Simulation summary

BaHo₄Si₅O₁₇ (P2₁/m) by r2SCAN -> elastic constant (C11) 198 GPa, elastic constant (C12) 89.0 GPa, elastic constant (C13) 93.2 GPa, elastic constant (C22) 164 GPa, elastic constant (C23) 74.9 GPa, elastic constant (C33) 256 GPa
Ba2Cu2HfSe5 (C2/m) by r²SCAN+rVV10 -> elastic constant (C46) 5.1 GPa
C23H18Ag2N12 (P1) by r²SCAN+rVV10 -> elastic constant (C45) -1.9 GPa, elastic constant (C46) 1.5 GPa, elastic constant (C56) -1.1 GPa
TiTaMoRu (F-43m) by r2SCAN -> elastic constant (C11) 408 GPa, elastic constant (C12) 143 GPa, elastic constant (C44) 78.4 GPa